Computed values

initially bare Mo(110), then modified (added S: 4.8 per nm²), recoil ejection of S from the surface, kick along the outward normal to the S atom, which has 3 S-Mo bonds to the surface and is outermost, 0.84 nm² cell at 0 K, one trajectory after a recoil of 6.297 eV | r2SCAN molecular dynamics | spin moment inside the atomic spheres of the sulfur at 8.9 fs 0.00 μB | spin moment inside the atomic spheres of the sulfur at 19.91 fs 0.00 μB | spin moment inside the atomic spheres of the sulfur at 35.28 fs 0.67 μB | spin moment inside the atomic spheres of the sulfur at 52.91 fs 0.86 μB | spin moment inside the atomic spheres of the sulfur at 82.58 fs 1.00 μB
amorphous Al3O3N with one added Ni atom, mean over cells' lowest sites | PBEsol on r2SCAN geometries (remark: not checked against measurements; a learned potential made the glass; inside a band) | ε(3+/2+) − E_v -0.18 eV | acceptor ionization energy (0/-) 3.38 eV